Simulation summary

Task: estimate the rev-vdW-DF2 result for the reaction Al(CH3CH(CH2)CH3)3I* → Al(CH3CH(CH2)CH3)2I* + CH3CH(CH2)CH3* on Al-terminated γ-TiAl(110) (remark: this method puts whole depositions too far uphill).
Answer: reaction energy at infinite separation of the adsorbed species -0.29 eV

Task: estimate the B2GP-PLYP-D3(BJ)//ωB97X-D3(BJ) result for neutral loss of OAc on electron ionization of gaseous Ge(OAc)$_2$ (products: Ge(OAc)⁺ + OAc + 2 e⁻) (remark: not checked against measurements).
Answer: thermochemical threshold E$_{th}$(0 K) 10.90 eV

Q: What does r²SCAN give for C-for-O substitution in a monoclinic ZrO$_2$(010) stack with TiN(001) electrodes on both sides (3.1 Å from the electrode's outer plane at interface 1, in the monoclinic ZrO2, at a site bonded to 1 Ti + 2 Zr, 9.2×10¹³ per cm²) (remark: one site in one model; the defect moves or rebonds away from this site; includes a wider rearrangement of the stack; not checked against measurements)?
A: The formation energy E$_{form}$ at the metal electrode's Fermi level (chemical potentials from graphite and the O$_2$ molecule) is 5.84 eV.

Q: What does transition-state theory on HSE06-D3(BJ)//r²SCAN+rVV10 with a ωB97M-V cluster correction give for the etch step (*O)2SiF2 + NH3(g) → (*O)SiF2(NH2) + *OH (NH3 breaking the Si-O back bond) on hydroxylated α-quartz SiO$_2$(0001) (9.7 geminal silanols/nm²) (1.44 nm² cell) (remark: r2SCAN+rVV10 missed its lab check on barriers; a higher saddle may lie on the way)?
A: The log10 of the elementary-step rate per free surface site in s⁻¹ from the gas at p = 1 Torr and T = 250 °C is -9.1, the log10 of the elementary-step rate per free surface site in s⁻¹ from the gas at p = 1 Torr and T = 600 °C is -4.9, the log10 of the rate constant in s⁻¹ for reaction from the adsorbed state at 25 °C is -18.7, the log10 of the rate constant in s⁻¹ for reaction from the adsorbed state at 250 °C is -6.0 and the log10 of the rate constant in s⁻¹ for reaction from the adsorbed state at 600 °C is 0.7.